Simulation summary

vdW-DF-cx run on Zn6SeTe5 (P3m1), +2% uniaxial strain along [1-100] finished: mean atomic volume = 27.6 Å^3/atom
DFT-r2SCAN run on WC-type MoN (P-6m2), -3% (10-10) biaxial strain (remark: without LO-TO splitting) finished: highest phonon wavenumber at q = 0 (without LO–TO splitting) = 555 cm-1
DFT-r2SCAN run on lanthanum platinum antimonide LaPtSb (P-6m2) finished: ΔHf = -1.33 eV per atom
PET-OMAD-S (machine-learned potential) run on CSi3 (P-4m2) finished: mean atomic volume = 14.6 Å^3/atom
MACE-MPA-0 (machine-learned potential) run on rock-salt SnSe finished: G_VRH = 19.92 GPa, modulus of elasticity (Hill average) = 52.46 GPa, elastic modulus C11 = 109.2 GPa, elastic modulus C12 = 16.87 GPa, elastic modulus C44 = 10.44 GPa, VRH Poisson's ratio = 0.317; vs experimental value: SnSe (α, Pnma): shear modulus 16 GPa, Young's modulus 39 GPa, Poisson's ratio 0.22
DFT-PBEsol run on rutile SnO2, +1.6% uniaxial strain parallel to [001] (remark: doubtful) finished: computed minimum direct band gap = 0.896 eV; vs experimental value: unstrained SnO2 (rutile, P42/mnm): band gap 3.6 eV (single crystal)
CHGNet 0.3.0 (machine-learned potential) run on fluorite-type CoSi2, +1.2% uniaxial strain parallel to [111] finished: minimum optical phonon frequency ω_min at the Γ point (imaginary modes negative) = -34.99 cm-1
PBE+D3(BJ) run on bismuth chloride BiCl3 (P-31m) finished: directionally averaged hole effective mass (harmonic mean) = 1.321 m₀
DFT-r2SCAN run on barium zirconium titanium oxide Ba2ZrTiO6 (P4/mmm) finished: effective mass of electrons = 0.68 m₀
DFT-r2SCAN run on ZnIn2O4 (Pnma), at 6 GPa finished: computed electronic band gap = 1.25 eV
PBE0 run on copper indium gallium oxide Cu2InGaO4 (C2/m), P = 5 GPa finished: computed electronic band gap = 2.78 eV
GFN1-xTB (tight binding) run on gallium aluminum arsenide Ga2Al3As5 (I-4m2), +0.8% (001) biaxial strain finished: strain energy Es = 0.701 meV atom⁻¹, ⟨σ∥⟩ (tension positive) = 0.601 GPa